{"compound": "Ge1 O6 Si1 Sn1", "space_group": "P312, trigonal", "method": "optB88-vdW", "volume [Å³ per atom]": 9.9}